orthorhombic Ti-Mo-Zn compound Ti₃Mo₂Zn (Cmmm) by MACE-MPA-0 (machine-learned potential) -> VRH shear modulus G 54.31 GPa, isotropic Young's modulus in the Voigt–Reuss–Hill (VRH) scheme 142.8 GPa, Poisson's ratio νH in the Hill approximation 0.314, isotropic aggregate VP 5.336 km/s, transverse wave speed cT in a polycrystalline solid 2.778 km/s, θD^el 369.1 K
Zn4Hf3SnO12 (P-1) by MACE-MPA-0 (machine-learned potential) -> VRH shear modulus G 82.98 GPa, isotropic Young's modulus in the Voigt–Reuss–Hill (VRH) scheme 214.7 GPa, max. Γ phonon freq. (computed cell) 733.0 cm⁻¹, Poisson's ratio νH in the Hill approximation 0.293, isotropic aggregate VP 5.965 km/s, transverse wave speed cT in a polycrystalline solid 3.225 km/s
Sc4As3S (Cmmm) by PET-MAD-S 1.6 (machine-learned potential) -> VRH shear modulus G 58.91 GPa, isotropic Young's modulus in the Voigt–Reuss–Hill (VRH) scheme 143.7 GPa, Poisson's ratio νH in the Hill approximation 0.219, isotropic aggregate VP 5.992 km/s, transverse wave speed cT in a polycrystalline solid 3.593 km/s, θD^el 437.0 K
tetragonal Li₂Be₂PSb (P4mm) by PET-OMat-S (machine-learned potential) -> VRH shear modulus G 32.31 GPa, isotropic Young's modulus in the Voigt–Reuss–Hill (VRH) scheme 80.50 GPa, elastic stiffness coefficient c11 127.8 GPa, elastic stiffness coefficient c12 7.78 GPa, elastic stiffness coefficient c13 25.66 GPa, elastic stiffness coefficient c33 101.6 GPa